Computed values

r²SCAN+rVV10 predicts that the band of the Si-Cl stretch of Cl bonded to Si (mixed with the motion of the slab's own bonds; one mode per cell) at the reacting site before the step Cl* + H* → HCl(g) (at two bonded surface atoms (Si-Cl and Ge-H)) on Si(110) with adsorbed H covering the rest of the surface (A_cell = 1.3 nm²) has an average length of the stretching bonds of 2.087 Å and a Cartesian interatomic force constant along the bond of 12.8 eV/Å².

DFT (PBEsol) predicts that the band of the C-H stretch of CH3 bonded to N (the higher in wavenumber of 2 such; 2 modes per cell) at the reacting site after the step N-H* + SiMe3(NMe2) → N-SiMe2(NMe2)* + CH4 on β-Si3N4(0001) with 6.0 NH2 and 6.0 NH per nm² (1.5 nm² cell) (remark: the product may have lower forms) has an average length of the stretching bonds of 1.110 Å.

r²SCAN+rVV10 gives the band of the O-H stretch of weakly hydrogen-bonded OH bonded to Si (the higher in wavenumber of 2 such; one mode per cell) at the reacting site before the step Hf-O-H* + ZrCl4 → Hf-O-ZrCl3* + HCl (earlier: HfCl4 binds at O-H and loses Cl as HCl, then H2O replaces the grafted group's Cl with OH, releasing HCl (three times)) on hydroxylated α-cristobalite SiO2(101) (single silanols, 4.9 OH/nm²) (A_cell = 1.6 nm²) an average length of the stretching bonds of 0.966 Å, a Cartesian interatomic force constant along the bond of 48.3 eV/Å² and a length of the H···O hydrogen bond of 2.46 Å.

r²SCAN+rVV10 gives the band of the O-H stretch of hydrogen-bonded OH bonded to two Al and Hf (2 modes per cell) at the reacting site after the step O-H* + HfI4 → O-HfI3* + HI on OH-terminated α-Al2O3(0001) with 15.3 bridging OH nm⁻² (A_cell = 1.4 nm²) (remark: the product may have lower forms) an average length of the stretching bonds of 0.986 Å, a Cartesian interatomic force constant along the bond of 38.7 eV/Å² and a length of the H···O hydrogen bond of 2.02 Å.

rev-vdW-DF2 gives the band of the O-H stretch of hydrogen-bonded OH bonded to three Mg (2 modes per cell) at the reacting site after the step O-H* + MoO2Cl2 → O-MoO2Cl* + HCl on hydroxylated MgO(111), with 13.1 bridging OH per nm² (A_cell = 0.9 nm²) (remark: the product may have lower forms) an average length of the stretching bonds of 0.973 Å.

r²SCAN+rVV10 predicts that the band of the O-C stretch of CH3 bonded to O (mixed with the skeletal bend at Ru bonded to O and 9 Ru; one mode per cell) at the reacting site before the step OMe* + H* → MeOH (earlier: MeOH dissociates at a bond to H) on bare (0001)-oriented Ru (A_cell = 1.0 nm²) has an average length of the stretching bonds of 1.430 Å, a Cartesian interatomic force constant along the bond of 17.3 eV/Å² and a relative weight of the specified vibration in the band of 65 %.